* vertical HgI2/PdSe2 heterostructure of monolayers: r2SCAN+rVV10 with HSE06 band edges CBO (HgI2 − PdSe2) -0.191 eV
* WTe2 on PtTeS: r2SCAN+rVV10 with HSE06 band edges (remark: unreliable, as it has next to no gap) CBO (WTe2 − PtTeS) 1.25 eV
* vertical GaS/SiH heterostructure of monolayers: r2SCAN+rVV10 with HSE06 band edges CBO (GaS − SiH) -0.872 eV
* vertical SnSe/SnS heterostructure of monolayers: r2SCAN+rVV10 with HSE06 band edges CBO (SnSe − SnS) -0.202 eV
* vertical ZrSSe/Mo0.25W0.75Te2 heterostructure of monolayers: r2SCAN+rVV10 with HSE06 band edges (remark: unreliable, as it has next to no gap) CBO (ZrSSe − Mo0.25W0.75Te2) -1.19 eV
* vertical CH/Mo0.25W0.75Se2 heterostructure of monolayers: r2SCAN+rVV10 with HSE06 band edges CBO (CH − Mo0.25W0.75Se2) 2.53 eV
* BN on Mo0.25W0.75S2: r2SCAN+rVV10 with HSE06 band edges CBO (BN − Mo0.25W0.75S2) 2.87 eV
* vertical SnO/Mo0.75W0.25Se2 heterostructure of monolayers: r2SCAN+rVV10 with HSE06 band edges CBO (SnO − Mo0.75W0.25Se2) 1.53 eV
* vertical SnSe2/Bi2Te2Se heterostructure of monolayers: r2SCAN+rVV10 with HSE06 band edges CBO (SnSe2 − Bi2Te2Se) 0.00501 eV
* vertical BiOCl/antimonene heterostructure of monolayers: r2SCAN+rVV10 with HSE06 band edges CBO (BiOCl − antimonene) -1.22 eV
* vertical PtSe2/GaGeTe heterostructure of monolayers: r2SCAN+rVV10 with HSE06 band edges CBO (PtSe2 − GaGeTe) -0.305 eV
* vertical PdS2/MgAl2Se4 heterostructure of monolayers: r2SCAN+rVV10 with HSE06 band edges CBO (PdS2 − MgAl2Se4) -0.691 eV
* vertical ZrNI/ZrNCl heterostructure of monolayers: r2SCAN+rVV10 with HSE06 band edges CBO (ZrNI − ZrNCl) 0.346 eV
* PtSSe on WSe2: r2SCAN+rVV10 with HSE06 band edges CBO (PtSSe − WSe2) -0.336 eV
* vertical ZrSe2/Sb2Te3 heterostructure of monolayers: r2SCAN+rVV10 with HSE06 band edges CBO (ZrSe2 − Sb2Te3) -0.300 eV
* vertical CdBr2/Mo0.25W0.75Se2 heterostructure of monolayers: r2SCAN+rVV10 with HSE06 band edges CBO (CdBr2 − Mo0.25W0.75Se2) 0.0774 eV
* vertical InOBr/HfS2 heterostructure of monolayers: r2SCAN+rVV10 with HSE06 band edges CBO (InOBr − HfS2) 0.574 eV
* vertical WSeS/HfS3 heterostructure of monolayers: r2SCAN+rVV10 with HSE06 band edges CBO (WSeS − HfS3) 0.599 eV
* vertical MgI2/GeH heterostructure of monolayers: r2SCAN+rVV10 with HSE06 band edges CBO (MgI2 − GeH) 0.672 eV
* vertical HfSeS/WSeS heterostructure of monolayers: r2SCAN+rVV10 with HSE06 band edges CBO (HfSeS − WSeS) -0.725 eV
* BiOCl on MoSeTe: r2SCAN+rVV10 with HSE06 band edges CBO (BiOCl − MoSeTe) -1.29 eV
* vertical YOI/PtSe2 heterostructure of monolayers: r2SCAN+rVV10 with HSE06 band edges CBO (YOI − PtSe2) 1.64 eV
* vertical MgI2/GaS heterostructure of monolayers: r2SCAN+rVV10 with HSE06 band edges CBO (MgI2 − GaS) 1.02 eV
* vertical PtS2/WTeSe heterostructure of monolayers: r2SCAN+rVV10 with HSE06 band edges CBO (PtS2 − WTeSe) -0.336 eV
* vertical ZrNI/SnSe2 heterostructure of monolayers: r2SCAN+rVV10 with HSE06 band edges CBO (ZrNI − SnSe2) 0.832 eV
* vertical PtSe2/PdSe2 heterostructure of monolayers: r2SCAN+rVV10 with HSE06 band edges CBO (PtSe2 − PdSe2) -0.364 eV
* vertical CF/PtTeS heterostructure of monolayers: r2SCAN+rVV10 with HSE06 band edges CBO (CF − PtTeS) 1.29 eV
* vertical HfS2/InSe heterostructure of monolayers: r2SCAN+rVV10 with HSE06 band edges CBO (HfS2 − InSe) -0.776 eV
* vertical Mg(OH)2/Mo0.25W0.75Se2 heterostructure of monolayers: r2SCAN+rVV10 with HSE06 band edges CBO (Mg(OH)2 − Mo0.25W0.75Se2) 2.66 eV
* vertical Mo0.5W0.5Se2/PtSTe heterostructure of monolayers: r2SCAN+rVV10 with HSE06 band edges CBO (Mo0.5W0.5Se2 − PtSTe) 0.123 eV
* WSi2N4 on WSTe: r2SCAN+rVV10 with HSE06 band edges CBO (WSi2N4 − WSTe) -0.0510 eV
* vertical LaOI/ZrSe3 heterostructure of monolayers: r2SCAN+rVV10 with HSE06 band edges CBO (LaOI − ZrSe3) 2.08 eV